DFT results

Within PBE, Nb substituting for W in SrWO4 (C2/c) (1 in 4) is found to have a net μ_spin per cell of 1 Bohr magnetons and a highest spin magnetic moment among all atomic sites of 0.203 Bohr magnetons.

Li4Mg3Bi (Im-3m) was studied in PBE, where its polycrystalline transverse sound velocity equals 2.452 km/s and its Debye temperature Θ_D from the average sound velocity equals 295.3 K.

A (100)-oriented surface of HfMoO5 (No. 31) (t_film = 9.6 Å) was studied in PBE0@PBE, where its theoretical lowest direct band-gap energy E_dir equals 4.105 eV.

A (100)-oriented surface of AgCuIn2S4 (No. 82) (t_film = 5.6 Å) was studied in r2SCAN, where its IP equals 5.23 eV.

A (101)-oriented surface of Cu2GeSe4 (No. 121) (t_film = 4.8 Å) was studied in PBEsol, where its D(E) averaged from about 0.2 eV below to about 0.2 eV above E_F equals 0.897 states/eV per atom.

A 2D sheet of ZrTe2 (No. 164) (1 layer thick) was studied in PBE+D3(BJ), where its average distance from each atom to its closest neighbor equals 2.892 Å, its vertical distance between the top and bottom atoms equals 3.650 Å and its a-axis length equals 3.886 Å.

A (010)-oriented surface of ordered Ge0.5Si0.5O2 (No. 65) (t_film = 12.3 Å) was studied in HSE06@PBE, where its EA equals 4.90 eV.

A substitutional P impurity at the N site in Zr2N (No. 136) (1-in-8 replacement) was studied in PBE (remark: doubtful: it includes the strain energy of another functional's geometry), where its substitution energy E_sub equals 1.68 eV.

L12-ordered CuPt3 was studied in PBE, where its D(E) averaged from about 0.4 eV below to about 0.4 eV above E_F equals 0.874 states/eV per atom, its direction-averaged Drude plasma frequency equals 6.280 eV, its orientation-averaged ρλ product equals 7.114 10⁻¹⁶ Ω m² and its ΔE_mix vs. Fm-3m Pt and Fm-3m Cu equals -115.6 meV/atom.

Within r2SCAN, a neutral Hf vacancy (site 2 of 2) in Hf2ZrTa3N6 (No. 156) (48-atom cell, chemical potentials of the pure elements) is found to have an E_f of 1.12 eV.

Within r2SCAN, Hf substituting for Ti (site 1 of 2) in ZrTi3O8 (C222) (1 in 9) (remark: doubtful: it includes the strain energy of another functional's geometry) is found to have a substitution energy E_sub of -1.56 eV.

The (100) surface of NbMoSi4 (Cmmm) (6.9 Å film) was studied in PBEsol, where its vacuum work function equals 4.34 eV.

Within PBE, HfNbC2 (No. 166) is found to have a D(E) averaged from about 0.2 eV below to about 0.2 eV above E_F of 0.309 states/eV per atom and a mean Fermi velocity ⟨v_F⟩ of 6.512 10⁵ m/s.

A neutral Si vacancy (5-fold site) in BaMg2Zn2Si3 (No. 115) (32-atom host supercell) was studied in PBEsol, where its D(E) averaged from about 0.4 eV below to about 0.4 eV above E_F equals 0.219 states/eV per atom.

A (111)-oriented surface of L12 ScPd3 (t_film = 4.6 Å) was studied in WC (remark: doubtful: it includes the strain energy of another functional's geometry), where its surface energy per unit area equals 1.69 J m⁻².

Within r2SCAN, the (010) surface of TaNbP2 (Pc) (9.4 Å film) is found to have a surface energy per unit area of 2.32 J m⁻².